Simulation summary

Crystal  Space group  Functional  zz component of the La electric-field-gradient tensor in its principal axis system [×10²¹ V/m²]  Asymmetry parameter η of the La EFG tensor  Absolute value of eQV_zz/h at the lanthanum nucleus [MHz]  Highest ν<sub>NQR</sub>(La) [MHz]  zz component of the Sc electric-field-gradient tensor in its principal axis system [×10²¹ V/m²]  Asymmetry parameter η of the Sc EFG tensor
Rb2LaScSe4  P2/m  r2SCAN+rVV10  5.61  0.78  28.0  5.60  0.99  0.57